HSE06-D3(BJ)//r²SCAN+rVV10 predicts that the reaction Br* + H* → HBr(g) (recombinative desorption) at two neighbouring top atoms (Ge-Br and Sn-H) on H/Ge(111) surface, H-covered everywhere but the reaction site (1.25 nm² surface cell) (remark: not checked against measurements) has a ΔE to the non-interacting products (reaction energy) of 2.25 eV.